DFT results

Crystal	Case	Method	Remark	Result
reaction H2* → 2 H* on Si-terminated tetragonal MoSi2(112) precovered with 12.1 Si per nm²	slab cell with a surface area of 1.24 nm²	r2SCAN+rVV10//rev-vdW-DF2	the same calculation in rev-vdW-DF2 missed its lab check on clean surfaces' barriers; the surface itself rearranges; the layer rearranges into a lower form than its reference	activation energy from the adsorbed reactant 0.46 eV; Ea of the reverse step, with the products adsorbed apart as the reference 2.05 eV; apparent activation energy relative to the gas-phase reactant 0.40 eV
CH3CH2CH3(a) → CH3CHCH3(a) + H(a) on TiN(100)-N/Ti	-	r2SCAN+rVV10//rev-vdW-DF2	the same calculation in rev-vdW-DF2 missed its lab check	activation energy from the adsorbed reactant 1.42 eV; apparent activation energy relative to the gas-phase reactant 0.99 eV
dissociation of adsorbed cyclo[CH(O)CHCHCHCH] into adsorbed Cp and O on Mo(111)	-	r2SCAN+rVV10//rev-vdW-DF2	the same calculation in rev-vdW-DF2 missed its lab check	activation energy from the adsorbed reactant 0.24 eV
H-transfer step from adsorbed CHOH to the Ir(111) surface, CHOH* → COH* + H*	-	optB88-vdW//rev-vdW-DF2	the same calculation in rev-vdW-DF2 missed its lab check	activation energy from the adsorbed reactant 0.43 eV
AlFI3(a) → AlI3(a) + F(a) on RhAl(110)-Al/Rh	-	rev-vdW-DF2	this method missed its lab check; an adsorbate has partly split; only an estimate, as no saddle converged; further bonds break past the saddle	activation energy from the adsorbed reactant 1.29 eV
H-transfer step from adsorbed HCOO to the Cu(111) surface, HCOO* → CO2* + H*	-	r2SCAN+rVV10//rev-vdW-DF2	the same calculation in rev-vdW-DF2 missed its lab check	activation energy from the adsorbed reactant 1.17 eV
dissociation of adsorbed SiClCH2CHCH2 into adsorbed SiCH2CHCH2 and an adsorbed Cl atom on Si-terminated IrSi(011) (axes b < a < c)	-	optB88-vdW//rev-vdW-DF2	the same calculation in rev-vdW-DF2 missed its lab check; the saddle has no imaginary mode on a rigid slab	activation energy from the adsorbed reactant 0.45 eV
*SiF2N(CH3)2 → *SiFN(CH3)2 + *F on TaSi2(10-12) (Si-terminated)	-	optB88-vdW//rev-vdW-DF2	the same calculation in rev-vdW-DF2 missed its lab check	activation energy from the adsorbed reactant 1.16 eV
SiIN(C(CH3)(NCH3))(CH3)* → SiN(C(CH3)(NCH3))(CH3)* + I* on the Ru/Si-terminated (110) surface of CsCl-type RuSi	-	r2SCAN+rVV10//rev-vdW-DF2	the same calculation in rev-vdW-DF2 missed its lab check; the surface itself rearranges	activation energy from the adsorbed reactant 0.41 eV
*CHCHCHC → *CCHCHC + *H on NbSi2(10-12) (Si-terminated)	-	r2SCAN+rVV10//rev-vdW-DF2	the same calculation in rev-vdW-DF2 missed its lab check	activation energy from the adsorbed reactant 0.95 eV
surface reaction cyclo[CH(SiCl3)CHCHCHCH]* → (C5H5)* + SiCl3* over the Co/Si-terminated (110) plane of CoSi2	-	r2SCAN+rVV10//rev-vdW-DF2	the same calculation in rev-vdW-DF2 missed its lab check	activation energy from the adsorbed reactant 1.98 eV; apparent activation energy relative to the gas-phase reactant 0.18 eV
CH3N(C)CH2CH2NCH3(a) → CH3N(C)CH2CH2NCH2(a) + H(a) on NiAl(110)-Al/Ni	-	RPBE//rev-vdW-DF2	-	activation energy from the adsorbed reactant 0.95 eV
transfer of one C2H5 group from adsorbed Al(Me-amd)(C2H5)2 to the Al/Co-terminated CoAl(110) surface to leave adsorbed Al(Me-amd)(C2H5)	Me-amd: N,N'-dimethylacetamidinate	r2SCAN+rVV10//rev-vdW-DF2	the same calculation in rev-vdW-DF2 missed its lab check; the slab's lower magnetic state isn't used	activation energy from the adsorbed reactant 0.14 eV; apparent activation energy relative to the gas-phase reactant -2.05 eV
the reaction NH2NH* → NH2N* + H* on W(110)	-	optB88-vdW//rev-vdW-DF2	the same calculation in rev-vdW-DF2 missed its lab check	activation energy from the adsorbed reactant 1.13 eV
H-transfer step from adsorbed SiHF to the Rh(111) surface, SiHF* → SiF* + H*	-	RPBE//rev-vdW-DF2	the saddle is mainly another motion than the bond's breaking	activation energy from the adsorbed reactant 0.01 eV
decomposition SiHF2* → SiF2* + H* over MnP-structured RhSi (011), Si termination, axes b < a < c	-	r2SCAN+rVV10//rev-vdW-DF2	the same calculation in rev-vdW-DF2 missed its lab check	activation energy from the adsorbed reactant 0.29 eV
the reaction SiClOH* → SiOH* + Cl* on Si-terminated tetragonal WSi2(112)	-	RPBE//rev-vdW-DF2	-	activation energy from the adsorbed reactant 0.37 eV
reaction Ta((CH3)3CN)(N(CH3)2)3* → Ta((CH3)3CN)(CH3NCH2)(N(CH3)2)2* + H* on Al-terminated Al3Ta(110)	-	optB88-vdW//rev-vdW-DF2	the same calculation in rev-vdW-DF2 missed its lab check; the barrier may be too low, as DFT didn't follow the whole path	activation energy from the adsorbed reactant 1.22 eV; apparent activation energy relative to the gas-phase reactant -1.48 eV
CH3C(C)CHC(C)CH3* fragmentation step giving CH3C(C)CH* + CH3CC* on an Ru(0001) slab	-	rev-vdW-DF2	this method missed its lab check	activation energy from the adsorbed reactant 1.47 eV
reaction Ni(CH3CH(CH3)NC(CH2)NCH(CH3)CH3)(iPr-amd)* → Ni(iPr-amd)* + CH3CH(CH3)NC(CH2)NCH(CH3)CH3* on Ni/Si-terminated NiSi(111)	iPr-amd: N,N'-diisopropylacetamidinate	rev-vdW-DF2	this method missed its lab check; the barrier may be far too high, as the path may not begin at the reactant's lowest pose	activation energy from the adsorbed reactant 0.70 eV
*CH3CCH → *CH3CC + *H on Mo5Si3(110) (Si-terminated)	-	rev-vdW-DF2	this method missed its lab check	activation energy from the adsorbed reactant 1.50 eV; apparent activation energy relative to the gas-phase reactant -1.16 eV
Ta(NH2)I* + HI* formation from Ta(NH2)(HI)I* on the (10-11) plane of ε-TaN with a terminating N layer	-	r2SCAN+rVV10//rev-vdW-DF2	the same calculation in rev-vdW-DF2 missed its lab check; only an estimate, as no saddle converged	activation energy from the adsorbed reactant 0.39 eV
dissociation of adsorbed SiH3CH2CHCH2 into adsorbed SiH2CH2CHCH2 and an adsorbed H atom on Si-terminated PtSi(011) (axes b < a < c)	-	rev-vdW-DF2	this method missed its lab check; the saddle has no imaginary mode on a rigid slab; the barrier may be too low, as DFT didn't follow the whole path	activation energy from the adsorbed reactant 0.34 eV; apparent activation energy relative to the gas-phase reactant -1.37 eV
the reaction SiH2SiH2* → 2 SiH2* on Si/Ti-terminated C54-TiSi2(131) (axes a < b < c)	-	optB88-vdW//rev-vdW-DF2	the same calculation in rev-vdW-DF2 missed its lab check; the saddle has no imaginary mode on a rigid slab; the barrier may be too low, as DFT didn't follow the whole path	activation energy from the adsorbed reactant 0.24 eV
Mo(NH)F2* → MoF2* + NH* on the Mo/N-terminated β-Mo2N(001) surface	-	rev-vdW-DF2	this method missed its lab check	activation energy from the adsorbed reactant 1.24 eV
surface decomposition of CNH* to CN* + H* on the Al termination of θ-CuAl2(001)	-	RPBE//rev-vdW-DF2	the surface itself rearranges	activation energy from the adsorbed reactant 0.98 eV
the reaction CH3CH2C* → CH3CHC* + H* on Si-terminated NiSi2(111)	-	optB88-vdW//rev-vdW-DF2	the same calculation in rev-vdW-DF2 missed its lab check	activation energy from the adsorbed reactant 0.86 eV
SiC(a) → C(a) + Si(a) over the Al/Sc-terminated Al3Sc(111) facet	-	r2SCAN+rVV10//rev-vdW-DF2	the same calculation in rev-vdW-DF2 missed its lab check	activation energy from the adsorbed reactant 0.47 eV
elementary step cyclo[CCHCHCHCHCH]_ads → cyclo[CCCHCHCHCH]_ads + H_ads at the Al-terminated Al3Ti(110) surface	-	rev-vdW-DF2	this method missed its lab check	activation energy from the adsorbed reactant 0.84 eV
the reaction SiBrCl3* → SiCl3* + Br* on Si-terminated TiSi(210) (axes b < c < a)	-	optB88-vdW//rev-vdW-DF2	the same calculation in rev-vdW-DF2 missed its lab check	activation energy from the adsorbed reactant 0.29 eV; apparent activation energy relative to the gas-phase reactant -0.47 eV
formation of cyclo[CCHCHCHCHCH]* and H* from cyclo[CCHCH2CHCHCH]* on the Co(0001) facet	-	rev-vdW-DF2	this method missed its lab check	activation energy from the adsorbed reactant 0.62 eV